| Formula | Theory | Remark | Thermochemical threshold at 0 K [eV] |
|---|---|---|---|
| gas-phase dissociative ionization e⁻ + Zr(iPr)Cl3 → ZrCl3⁺ + iPr + 2 e⁻ | B2GP-PLYP-D3(BJ)//ωB97X-D3(BJ) | not checked against measurements | 10.57 |